Calculations on ScY2 (space group No. 63) (on the lattice of La2Sc) with r2SCAN yield a mean NN distance of 3.506 Å and an average distance from the Y site to its 12 nearest neighbors of 3.624 Å.

Calculations on AlAsB2P2 (space group No. 119) (+2% biaxial strain in the (001) plane, other dimensions held) with r2SCAN yield a mean NN distance of 2.120 Å, a shortest bond length from Al to its first coordination sphere of 2.326 Å and a first-shell Al bond distance (max.) of 2.326 Å.

Calculations on CaGe2NiSi (space group No. 107) (on the lattice of CaPtSiGe2) with r2SCAN yield a mean NN distance of 2.530 Å and an average distance from the Ni site to its 5 nearest neighbors of 2.407 Å.

Calculations on CrFeV4 (space group No. 123) (+2% biaxial strain in the (001) plane, other dimensions held) with r2SCAN yield a mean NN distance of 2.525 Å, a shortest bond length from Fe to its first coordination sphere of 2.523 Å and a first-shell Fe bond distance (max.) of 2.523 Å.